Simulation summary

With PBEsol ΔSCF on r2SCAN+rVV10 geometries, we obtain for a Hf atom (in C7H11HfN; bonded to N and 5 C, and to 2 O of the surface) of the adsorbed product of the step O-H* + O-Hf(C5H5)(NMe2)2* → (O)2Hf(C5H5)(NMe2)* + HNMe2 (earlier: HfCp(NMe2)3 binds at O-H and loses NMe2 as HNMe2) on hydroxylated monoclinic ZrO$_{2}$($\bar{1}$11) surface (4.5 bridging OH/nm²) (coverage 0.75 per nm²) (remark: not checked against measurements; the product may have lower forms; less sure for a transition metal in a compound) a binding-energy shift of the Hf 4f7/2 photoemission line relative to the Hf site bonded to 3 N and 5 C in the gas-phase HfCp(NMe2)3 precursor of 0.07 eV.
With harmonic transition-state theory on r2SCAN+rVV10//rev-vdW-DF2, we obtain for the reaction CH2CHC(C)O* → CHCHC(C)O* + H* on Ru(10-15) (remark: the same calculation in rev-vdW-DF2 missed its lab check on barriers) a lg(k$_{fwd}$/s⁻¹) at 200 °C of 4.1, a lg(k$_{fwd}$/s⁻¹) at 300 °C of 5.7, a lg(k$_{fwd}$/s⁻¹) at 400 °C of 6.8 and a log10 k$_{b}$ (s⁻¹ per site, unit coverages) at 300 °C of 4.3.
Calculations on CF adsorbed on Si(100)-(2×1), with one Cl on each dimer atom (coverage 0.85 per nm², intact) with r2SCAN+rVV10 (remark: not checked against measurements; the gap nearly closes, so it's sensitive to the cell and method; at best metastable, as a reacted form is lower in r2SCAN+rVV10) yield an adsorption energy, defined as E(adsorbate/surface) − E(surface) − E(free adsorbate) of -1.02 eV.
With HSE06 on r2SCAN geometries, we obtain for a Ga atom (bonded to 4 O at 1.83 to 1.92 Å) (the higher in coupling of 2 such) in a-Ga-Zn-O (cation ratio Ga:Zn = 2:1) (defect-free, quenched sample 1) (remark: such values missed their lab check; a learned potential made the glass; the sign means little, as η is near 1) a quadrupole interaction constant C_Q of the ⁷¹Ga nucleus of 16.4 MHz.
Calculations on fluorite-type PtSn$_{2}$ (Fm$\bar{3}$m, cubic) (r2SCAN structure) with r2SCAN + Boltzmann transport with a constant relaxation time (remark: this method missed its lab check on Hall coefficients for a constant mean free path; the mean Hall coefficient's sign depends on the scattering that is assumed) yield an initial slope dρ_H/dB of the ordinary Hall resistivity at 295 K (negative if electron-like) of 0.950 ×10⁻¹⁰ m³/C.
Calculations on a single Rh adatom at an A step (with a square microfacet), with Ti in every second site of its edge, of Rh(111) with r2SCAN+rVV10 (remark: this method missed its lab check on metal adatoms; the slab's magnetism may be an artefact; the added element's arrangement is assumed) yield an adatom adsorption energy at the lower step edge, referenced to the isolated atom (negative if bound) of -5.664 eV.
Calculations on LaNiSb (P6$_{3}$/mmc, hexagonal) (r2SCAN structure) with LAK + Boltzmann transport with a constant mean free path (remark: the same calculation in r2SCAN missed its lab check; the mean Hall coefficient's sign depends on the scattering that is assumed; so anisotropic that a polycrystal's value can lie far from the mean) yield a low-field ordinary Hall constant at 295 K for a field applied along the a direction (positive if hole-like) of -6.93 ×10⁻¹⁰ m³/C, an ordinary weak-field Hall coefficient at 295 K with the field along the c axis (negative for electron-like carriers) of -0.947 ×10⁻¹⁰ m³/C and a direction-averaged ordinary low-field Hall coefficient R$_{H}$ at 295 K (negative for electrons) of -4.94 ×10⁻¹⁰ m³/C.
Calculations on an O atom (bonded to C and As; one of 3 alike) of gaseous triethoxyarsine (As(OEt)3) (isolated molecule) with r2SCAN ΔSCF on r2SCAN+rVV10 geometries (remark: its lab check passed, but lacked some of these elements) yield an O 1s binding energy (referenced to the vacuum level, calibrated to one measured line) of 537.34 eV, an O 1s binding energy shift relative to O bonded to 2 H in gas-phase H$_{2}$O of -2.56 eV, an O 1s initial-state shift vs. O bound to 2 H in H$_{2}$O(g) of -0.10 eV and a screening contribution to the O 1s binding energy shift with respect to O bound to 2 H atoms in gaseous H$_{2}$O of -2.46 eV.
With DFT-HSE06, we obtain for interstitial S diffusion in zinc-blende GeSi (an ordered alloy, path: the lowest for long-range travel, charge 0) (remark: a rival form or path lies close; not checked against measurements) a lowest principal value of the elastic dipole difference, saddle point minus orientation-averaged ground state (positive = expansive) of -8.5 eV, a middle eigenvalue of ΔP = P$_{saddle}$ − ⟨P$_{ground}$ state⟩, with ⟨ ⟩ the average over orientations (positive for lattice expansion) of -2.4 eV and a max. principal value of the migration dipole tensor, transition state minus orientational average of the ground state (> 0 for expansion) of 11.2 eV.
With PBE0-D3(BJ)//ωB97X-D3(BJ), we obtain for the gas-phase dissociative ionization e⁻ + Mo(MeCp)(NO) → Mo(NO) + MeCp⁺ + 2 e⁻ (remark: not checked against measurements; a ground state's spin is unsure) a 0 K thermochemical threshold energy of 11.37 eV.
With r2SCAN+rVV10, we obtain for monoclinic P21/c Hf$_{0.5}$Zr$_{0.5}$O$_{2}$ (clamped to the polar phase's (001) plane at -3% biaxial strain, in its own lowest orientation, one quasi-random Hf16Zr16O64 cell) an average Bader charge of Hf of 2.71 e, an average Bader charge of Zr of 2.67 e and an average Bader charge of O of -1.35 e.
With PBE0-D3(BJ)//ωB97X-D3(BJ), we obtain for the gas-phase dissociative ionization e⁻ + Ir(allyl)(CO)2 → Ir(CO)2 + allyl⁺ + 2 e⁻ (remark: not checked against measurements) a 0 K thermochemical threshold energy of 11.64 eV.
With r2SCAN + T-matrix and Boltzmann transport, we obtain for a N interstitial in cubic AsB (F$\bar{4}$3m, cubic) (charge -1, no free-carrier scattering, 1e20 defects/cm³) (remark: this method missed its lab check on dopants that give free carriers; rough, as an atom is too loosely held to be harmonic) a phonon thermal conductivity k$_{ph}$ at 300 K for a Casimir length of 20 nm of 19.9 W m-1 K-1, a phonon thermal conductivity k$_{ph}$ at 300 K for a Casimir length of 100 nm of 57.7 W m-1 K-1 and a phonon thermal conductivity k$_{ph}$ at 300 K for a Casimir length of 1000 nm of 126 W m-1 K-1.
With PBE0-D3(BJ)/SMD//B3LYP-D4, we obtain for Si-O bond breaking by H2O in the water-solvated Si(OSiH$_{3}$)$_{3}$-OH cluster model of SiO$_{2}$ (3 further explicit waters, in pure water, associative path) (remark: this method missed its lab check; in ωB97M-V/SMD it lies below a neighboring minimum, so is no barrier from that side) a relative Gibbs energy of TS1 (Si-O formation, 25 °C, separated reactants taken as zero) of 61.7 kJ/mol, a Gibbs free energy of the second transition state (H transfer) relative to the separated reactants at 25 °C of 75.1 kJ/mol, a free energy of the H-transfer transition state TS3 relative to the isolated reactants at 25 °C of 73.2 kJ/mol and a free energy of the Si–O bond-breaking transition state TS4 relative to the isolated reactants at 25 °C of 54.8 kJ/mol.
With transition-state theory on ωB97M-V//r2SCAN+rVV10, we obtain for the reaction Hf(NMe2)4 → Hf(NMe2)3* + NMe2* (Hf(NMe2)4 = tetrakis(dimethylamido)hafnium) on amorphous Ta2O5 with 4.7 OH per nm² (1.27 nm² cell, gas at 10 Pa) (remark: r2SCAN+rVV10 missed its lab check on sticking probabilities; crowded by its periodic images; one patch of a glass that a learned potential made; the slab has a lower form; with estimated vibrations) a log10(k/s⁻¹) from the adsorbed state at 250 °C of 7.6.
Calculations on the gas-phase dissociative electron attachment e⁻ + MoCl5(NMe3) → MoCl4(NMe3)⁻ + Cl with B2GP-PLYP-D3(BJ)//ωB97X-D3(BJ) (remark: not checked against measurements) yield a 0 K thermochemical threshold energy of -0.65 eV.
With B2GP-PLYP-D3(BJ)//ωB97X-D3(BJ), we obtain for the splitting of a free SeOBr molecule into neutral SeO and Br fragments (remark: not checked against measurements) a bond dissociation energy (BDE) at 0 K of 1.68 eV.
With r2SCAN ΔSCF, we obtain for O on a lattice site in C (Fd$\bar{3}$m, cubic) (charge -2, atom: C with 3 C at 1.45 to 1.46 Å, 2.1 Å from the defect) (remark: such values missed their lab check) a ΔE$_{B}$(C 1s) relative to the perfect crystal of -5.69 eV, an initial-state term of ΔE$_{B}$(C 1s) (defective minus perfect crystal) of -5.28 eV and a final-state term of the C 1s CLS (referenced to the defect-free bulk) of -0.41 eV.
Calculations on Si–N bond rupture upon H$_{3}$PO$_{4}$ attack on the silicon nitride model compound Si(OH)$_{3}$-NH$_{2}$ in aqueous media (4 further explicit waters, etchant at 1 mol/L, associative path) with r2SCAN-D4/SMD//B3LYP-D4 (remark: this method missed its lab check) yield a ΔG of the reactant complex vs. separated reactants (25 °C) of -20.5 kJ/mol, a relative Gibbs energy of TS1 (Si-O formation, 25 °C, separated reactants taken as zero) of -8.0 kJ/mol, a ΔG of the adduct intermediate with respect to the separate reactants at 25 °C of -34.4 kJ/mol, a Gibbs energy at 25 °C of the second transition state, where the silicon–nitrogen bond breaks, referenced to infinitely separated reactants of -12.9 kJ/mol and a relative free energy of the product complex (PC) at 25 °C, with the sum of the isolated reactants set to zero of -77.4 kJ/mol.
With ωB97M-V/SMD//B3LYP-D4, we obtain for the third transition state in the aqueous cleavage of the Si-O bond of Si(OH)3-OZr(OH)3 (a cluster model of a silicate of Zr) by OH⁻ (3 further explicit waters, etchant at 1 mol/L, associative path; at this point: Si-O breaks) a WBI of the Si–O bond to the leaving group of 0.23, a charge of the central Si in Knizia's intrinsic atomic orbital scheme of 1.89 e and an IAO partial charge of the leaving oxygen atom of -0.87 e.
With DFT-r2SCAN, we obtain for BaO$_{3}$Ti (P4mm, tetragonal) (tetragonal perovskite structure) a Bader charge of Ba (on the site beside 12 O) of 1.57 e, a Bader charge of O (on the site beside 2 Ti, the lower of its 2 distinct values) of -1.30 e, a Bader charge of O (on the site beside 2 Ti, the higher of its 2 distinct values) of -1.26 e and a Bader charge of Ti (on the site beside 6 O) of 2.29 e.
Calculations on gas-phase ligand exchange between ScCl$_{3}$ and Si$_{2}$H$_{6}$ to form ScHCl$_{2}$ and SiH$_{3}$SiH$_{2}$Cl with ωB97X-D3(BJ) yield a 298 K reaction entropy at 1 bar of 26.7 J/(mol K) and a change in zero-point energy on reaction of -4.7 kJ/mol.
With optB88-vdW//rev-vdW-DF2, we obtain for Al(N(CH3)2)(CH3) adsorbed on Mo(321) (remark: the same calculation in rev-vdW-DF2 missed its lab check) a formation energy ΔE$_{f}$ with respect to solid aluminum and gaseous CH$_{4}$, NH$_{3}$ and H$_{2}$ of -0.57 eV.
With r2SCAN with semicore states, we obtain for a Zn atom (bonded to 4 O at 1.85 to 2.03 Å) in a-Ga-Zn-O (cation ratio Ga:Zn = 1:5) (defect-free, quenched sample 1) (remark: such values missed their lab check; a learned potential made the glass) a ⁶⁷Zn quadrupole coupling C_Q (eQV_zz/h) of -24.6 MHz.